Formula	Case	Functional	Remark	Result
amorphous Ga-Zn oxide (Ga:Zn = 2:1)	Zn atom (bonded to 4 O; 3.98 Å from the defect) at an O vacancy with one H 3.5 Å away (charge -1; as H on metal; the missing O was bonded to 2 Ga and 1 Zn; the metals nearest to the vacant site are Ga at 1.3 Å, Ga at 1.8 Å, Zn at 2.1 Å, Ga at 3.2 Å and Ga at 3.5 Å)	HSE06 on r2SCAN geometries	such values missed their lab check; a learned potential made the glass; metals trap two of the electrons	C_Q(⁶⁷Zn) 37.2 MHz
amorphous indium zinc oxide with an atomic In:Zn ratio of 1:5	Zn atom (with a share of the trapped electrons; neighbours O at 1.91 and 1.99 Å; nearest metal Zn at 2.43 Å; 1.3 Å from the defect) at an O vacancy (charge 0; the missing O was bonded to 1 In and 3 Zn; nearest metals Zn at 1.3 Å, Zn at 1.5 Å, Zn at 2.1 Å, In at 2.6 Å and In at 3.4 Å)	r2SCAN meta-GGA	such values missed their lab check; a learned potential made the glass; includes a lasting rearrangement of the glass	C_Q(⁶⁷Zn) 45.0 MHz; quadrupolar asymmetry 0.42
amorphous Ga-Zn oxide (Ga:Zn = 1:5)	Zn atom (bonded to 4 O; 3.94 Å from the defect) at an O vacancy holding one H (charge +1; as H on metal; the missing O was bonded to 1 Ga and 3 Zn; nearest metals Zn at 1.7 Å, Zn at 2.1 Å, Zn at 2.2 Å, Ga at 3.0 Å and Zn at 3.4 Å)	HSE06 on r2SCAN geometries	such values missed their lab check; a learned potential made the glass	C_Q(⁶⁷Zn) 31.3 MHz
amorphous In-Ga-Zn oxide (In:Ga:Zn = 1:4:1)	Zn atom (bonded to 4 O; 3.06 Å from the defect) at interstitial H (charge +1; as a hydroxyl; nearest metals Ga at 2.4 Å, Ga at 2.4 Å, Zn at 2.4 Å, Ga at 2.8 Å and Zn at 3.1 Å)	LAK on r2SCAN geometries	such values missed their lab check; a learned potential made the glass	C_Q(⁶⁷Zn) 18.4 MHz